DFT results

At the r²SCAN with HSE06 band edges + a polaron self-interaction correction level, a Nb atom occupying a Ge lattice site in alpha-quartz germanium dioxide in P3_121, trigonal (remark: a charge may not be stable; this method missed its lab check on levels) shows a zero-phonon line for hole capture in charge state 0 of 4.60 eV, a structural relaxation energy after a defect of charge 0 captures a hole of 1.07 eV, a mean phonon energy ħω for hole capture at q = 0 of 88 meV, a lower bound on the Huang–Rhys factor S for hole capture in charge state 0 of 12.2, a classical barrier ΔEb for non-radiative hole capture in the 0 charge state of 2.91 eV and a FWHM at 300 K of the luminescence from hole capture by a centre of charge 0 of 0.75 eV.

At the HSE06 level, a Sb atom occupying a Se lattice site in ordered Mg0.125Zn0.875Se in F-43m, cubic (ordered alloy, 16e site, 4 Zn neighbours at a mean 2.47 Å) (remark: not checked against measurements) shows a no-phonon line energy for electron trapping by the defect in charge state 0 of 1.39 eV, a Franck–Condon shift for electron capture at charge 0 of 0.45 eV, an average phonon energy ⟨ħω⟩ for electron trapping at a defect of charge 0 of 23 meV, a lower bound on the Huang–Rhys factor S for electron capture in charge state 0 of 19.4, a classical barrier for nonradiative electron capture in the 0 charge state of 0.50 eV and a peak emission energy Eem for electron capture at charge 0 (if radiative) of 0.94 eV.

According to r²SCAN+rVV10 with HSE06 band edges, a Pb atom occupying a Mg lattice site in ordered Mg0.75Cd0.25Te in P-43m, cubic (alloy with an ordered atomic arrangement) has a no-phonon line energy for electron trapping by the defect in charge state +1 of 1.87 eV, a Franck–Condon shift for electron capture at charge +1 of 0.27 eV, an average phonon energy ⟨ħω⟩ for electron trapping at a defect of charge +1 of 21 meV, a lower bound on the Huang–Rhys factor S for electron capture in charge state +1 of 13.1, a classical barrier for nonradiative electron capture in the +1 charge state of 2.37 eV and a photoluminescence linewidth at 300 K for recombination of a conduction-band electron with the defect in charge state +1 of 0.29 eV.

At the DD-RSH-CAM level, a Mo interstitial in rocksalt lead selenide (remark: a lower state may be missing; this method missed its lab check on levels) shows a zero-phonon line for hole capture in charge state +2 of 0.33 eV, a structural relaxation energy after a defect of charge +2 captures a hole of 0.30 eV, a mean phonon energy ħω for hole capture at q = +2 of 11 meV, a lower bound on the Huang–Rhys factor S for hole capture in charge state +2 of 27.1 and a classical barrier ΔEb for non-radiative hole capture in the +2 charge state of 0.00 eV.